## ordered Ga0.5Al0.5As0.5Sb0.5 (Pmm2)
DFT (PBEsol) results
lowest Γ-point phonon frequency excluding acoustic modes (imaginary reported as negative): 64.25 1/cm
directionally averaged lattice thermal conductivity κ_L at 300 K: 29.13 W m⁻¹ K⁻¹
isotopically pure lattice thermal conductivity κ_pure at 300 K, averaged over x, y and z: 29.55 W m⁻¹ K⁻¹

## PdAu7 (Fm-3m)
EAM (force field) results
remark: without LO-TO splitting
highest-frequency Γ mode without LO–TO splitting: 140 1/cm

## Mg4VSbAs6 (Cm)
PET-OMAD-S (machine-learned potential) results
remark: without LO-TO splitting
highest-frequency Γ mode without LO–TO splitting: 355 1/cm

## SrNa6F8 (R-3)
DFT (r2SCAN) results
static dielectric constant: 6

## LiSbSe2 (R-3m)
PET-OMat-S (machine-learned potential) results
incompressibility: 39 GPa

## Nb3W (Pm-3n)
HSE12 results
DOS near E_F (about ±0.4 eV): 0.868 states/eV per atom

## CaCd2ZnSe4 (R3m)
rev-vdW-DF2 results
theoretical minimum vertical band gap: 0.695 eV

## ordered In0.25Al0.25Ga0.5Te0.25Se0.75 (Cm)
rVV10 results
cell volume per atom: 29 A^3/atom